r2SCAN predicts that C substituting for P (site 4 of 6) in Ga5Al3P6As2 (Cm) (1 in 12) has an a of 12.80 Å, a cell parameter along the b axis of 3.833 Å, a c lattice constant of 13.46 Å, an average nearest-neighbor distance at the 4-coordinate dopant site of 2.030 Å and a volume change per atom of -2.927 %.
r2SCAN gives Cu_Zn in BeZn3Se4 (P-43m, cubic) (1 in 12) an a of 5.526 Å, an average nearest-neighbor distance at the 4-coordinate dopant site of 2.398 Å and a volume change per atom of -0.743 %.
r2SCAN gives Zr5Ru (P4/mmm, tetragonal) an a of 3.266 Å and a c lattice constant of 11.95 Å.
r2SCAN gives B1 CoC an a of 3.982 Å, a mass per unit volume of 7.465 g/cm3, a mean distance to the closest neighbouring atom of 1.991 Å and an average distance between Co and its 6 nearest neighbours of 1.991 Å.
r2SCAN gives Ni substituting for In (site 1 of 3) in In7Te10 (R32) (1 in 14) an a of 15.25 Å, a c lattice constant of 18.64 Å, an average nearest-neighbor distance at the 4-coordinate dopant site of 2.528 Å and a volume change per atom of -3.245 %.
r2SCAN gives PbCdSe2 (C2/m, monoclinic) an a of 7.253 Å, a cell parameter along the b axis of 4.188 Å and a c lattice constant of 27.55 Å.
r2SCAN gives Ta5WAl2C4 (P-3m1, trigonal) an a of 3.080 Å and a c lattice constant of 19.13 Å.
HSE06 gives CsKNa2Te2 (P-3m1) an a of 5.389 Å, a c lattice constant of 9.032 Å, a mass per unit volume of 3.459 g/cm3, a mean distance to the closest neighbouring atom of 3.345 Å and a minimum atomic pair distance r_min of 3.144 Å.